DFT results

When La2CrIr3As4 (space group P-4m2) is calculated with r2SCAN, the formation energy per atom is -0.89 eV atom⁻¹.